Formula, Case, Functional, Remark, Result
amorphous In-Ga-Zn oxide (In:Ga:Zn = 2:1:1), "In atom (bonded to 6 O; 3.85 Å from the defect) at an O vacancy with one H 2.6 Å away (charge -1; as H on metal; the missing O was bonded to 2 In and 2 Zn; the metals nearest to the vacant site are Zn at 1.6 Å, In at 1.9 Å, In at 2.1 Å, Zn at 2.5 Å and Zn at 3.5 Å)", r²SCAN, "such values missed their lab check, which had only other elements; a learned potential made the glass; metals trap two of the electrons, and in HSE06 such forms are almost never as stable as charge +1", quadrupole coupling C_Q of ¹¹⁵In -89 MHz; field-gradient asymmetry η 0.48
amorphous In-Zn oxide (In:Zn = 5:1), "In atom (bonded to 5 O; 2.94 Å from the defect) at interstitial H (charge -1; as a hydroxyl; nearest metals Zn at 2.5 Å, In at 2.7 Å, In at 2.9 Å, In at 2.9 Å and In at 3.1 Å)", LAK on r2SCAN geometries, "such values missed their lab check, which had only other elements; a learned potential made the glass; it may ionize in a larger cell; metals trap two of the electrons, and in HSE06 such forms are almost never as stable as charge +1; includes a lasting rearrangement of the glass", quadrupole coupling C_Q of ¹¹⁵In -213 MHz
In₂O₃ in the amorphous state, "In atom (neighbours O at 2.10, 2.14, 2.18, 2.27, 2.32 and 2.39 Å; nearest metal In at 3.15 Å; 2.4 Å from the defect) at interstitial H (charge +1; as a hydroxyl; nearest metals In at 2.4 Å, In at 2.7 Å, In at 2.8 Å, In at 2.9 Å and In at 3.7 Å)", HSE06 on r2SCAN geometries, "such values missed their lab check, which had only other elements; a learned potential made the glass", quadrupole coupling C_Q of ¹¹⁵In -223 MHz; field-gradient asymmetry η 0.43
amorphous In-Ga-Zn oxide (In:Ga:Zn = 2:3:1), "In atom (bonded to 5 O at 2.09 to 2.29 Å), defect-free, quenched sample 7", r²SCAN, "such values missed their lab check, which had only other elements; a learned potential made the glass", quadrupole coupling C_Q of ¹¹⁵In -130 MHz; field-gradient asymmetry η 0.85
amorphous indium-zinc oxide (2:1 In:Zn), "In atom (bonded to 5 O and 1 H; to 5 O without the defect; 2.07 Å from the defect) at interstitial H (charge -1; as H on metal; nearest metals Zn at 1.7 Å, In at 2.1 Å, In at 3.0 Å, Zn at 3.3 Å and In at 3.9 Å)", HSE06 on r2SCAN geometries, "such values missed their lab check, which had only other elements; a learned potential made the glass; usually not the lowest form at this charge", quadrupole coupling C_Q of ¹¹⁵In 120 MHz
amorphous oxide with a metal composition of In:Ga:Zn = 5:1:3, "In atom (bonded to 6 O; 3.39 Å from the defect) at an O vacancy (charge +2; the missing O was bonded to 2 In and 2 Zn; nearest metals In at 2.1 Å, Zn at 2.2 Å, In at 2.6 Å, Zn at 2.8 Å and In at 3.4 Å)", LAK on r2SCAN geometries, "such values missed their lab check, which had only other elements; a learned potential made the glass", quadrupole coupling C_Q of ¹¹⁵In -183 MHz
amorphous indium-gallium oxide (2:1 In:Ga), "In atom (bonded to 6 O; 3.34 Å from the defect) at an O vacancy (charge 0; the missing O was bonded to 3 In; nearest metals In at 1.6 Å, In at 1.9 Å, In at 2.3 Å, In at 3.3 Å and In at 3.5 Å)", LAK on r2SCAN geometries, "such values missed their lab check, which had only other elements; a learned potential made the glass", quadrupole coupling C_Q of ¹¹⁵In 218 MHz
amorphous oxide with a metal composition of In:Ga:Zn = 3:2:1, "In atom (bonded to 5 O; 3.17 Å from the defect) at an O vacancy holding two H (charge 0; as two H on metals; the missing O was bonded to 1 In, 1 Ga and 1 Zn; nearest metals Ga at 1.8 Å, Zn at 1.9 Å, In at 2.2 Å, Ga at 3.2 Å and Ga at 3.5 Å)", LAK on r2SCAN geometries, "such values missed their lab check, which had only other elements; a learned potential made the glass", quadrupole coupling C_Q of ¹¹⁵In -242 MHz
amorphous oxide with a metal composition of In:Ga:Zn = 1:4:1, "In atom (bonded to 5 O; 3.60 Å from the defect) at an O vacancy (charge +2; the missing O was bonded to 3 Ga; nearest metals Ga at 1.7 Å, Ga at 2.3 Å, Ga at 2.3 Å, Ga at 3.4 Å and Ga at 3.6 Å)", r²SCAN, "such values missed their lab check, which had only other elements; a learned potential made the glass; the sign means little, as η is near 1", quadrupole coupling C_Q of ¹¹⁵In -195 MHz; field-gradient asymmetry η 0.93
amorphous oxide with a metal composition of In:Ga:Zn = 2:1:3, "In atom (bonded to 6 O at 2.09 to 2.35 Å), no defects, quench #7", r²SCAN, "such values missed their lab check, which had only other elements; a learned potential made the glass", quadrupole coupling C_Q of ¹¹⁵In 170 MHz; field-gradient asymmetry η 0.37
amorphous In-Ga oxide (In:Ga = 1:2), "In atom (with a share of the trapped electrons; neighbours O at 2.08, 2.30, 2.33, 2.39 and 2.41 Å; nearest metal In at 2.92 Å; 2.48 Å from the defect) at interstitial H (charge -1; as a hydroxyl; nearest metals In at 2.5 Å, In at 2.5 Å, In at 2.5 Å, Ga at 2.9 Å and Ga at 3.1 Å)", r²SCAN, "such values missed their lab check, which had only other elements; a learned potential made the glass; metals trap two of the electrons, and in HSE06 such forms are almost never as stable as charge +1; includes a lasting rearrangement of the glass", quadrupole coupling C_Q of ¹¹⁵In -431 MHz; field-gradient asymmetry η 0.31
amorphous indium-zinc oxide (1:1 In:Zn), "In atom (bonded to 6 O; 3.16 Å from the defect) at interstitial H (charge -1; as H on metal; nearest metals Zn at 1.6 Å, Zn at 1.6 Å, In at 2.9 Å, In at 2.9 Å and In at 3.2 Å)", LAK on r2SCAN geometries, "such values missed their lab check, which had only other elements; a learned potential made the glass; usually not the lowest form at this charge; includes a lasting rearrangement of the glass", quadrupole coupling C_Q of ¹¹⁵In -153 MHz